{"compound": "InGaBi2", "space_group": "P-4m2", "system": "(001) surface, 4.8 Å film", "method": "PBEsol", "remark": "doubtful", "work function Φ [eV]": 4.63}
{"compound": "coesite (SiO2)", "space_group": "C2/c", "system": "neutral O vacancy (site 5 of 5), 24-atom cell", "method": "r2SCAN", "calculated widest gap in the density of states around E_F [eV]": 6.204, "calculated energy of the lowest unoccupied state relative to the highest occupied state [eV]": 6.204, "measured": "undoped SiO2 (quartz, P3121): band gap = 9.0 eV (approximate)"}
{"compound": "AlN (aluminium nitride)", "system": "neutral aluminum self-interstitial (Al_i), 36-atom cell", "method": "PBEsol", "maximum host-atom displacement Δr_max [Å]": 1.845}
{"compound": "Mg3Cd3S3Te2Se", "space_group": "P31m", "method": "LDA", "remark": "doubtful: it includes the strain energy of another functional's geometry", "mixing energy relative to MgCdSTe and MgCdSSe in the P3m1 structure [meV/atom]": -1.716}